- C4H6N2Se3 in P21/c, on the lattice of C4H6N2S3: HSE06+D3 mean electron mass 1.92 electron masses
- Mg2Zn2S2TeSe in Pm: PBEsol mean electron mass 0.17 electron masses